Crystal  Space group  Case  Theory  Mean nearest-neighbor separation [angstrom]  Distance between the top and bottom atomic planes of the slab [angstrom]  Separation of the closest pair of atoms [angstrom]
IrNi2Cu  Pmmm  (110) surface, 4.2 Å film  GGA-PBEsol  2.490  2.170  2.470
orthorhombic W2MoSi6 (001) surface  C222, No. 21  t_film = 6.6 Å  DFT-LDA  2.512  4.496  2.429
trigonal Al2AsBi (11-20) surface  P3m1, No. 156  t_film = 12.8 Å  GGA-PBE  2.544  11.90  2.439
rhombohedral FePd (11-20) surface  R-3m, No. 166  t_film = 6.7 Å  GGA-PBEsol  2.542  5.346  2.437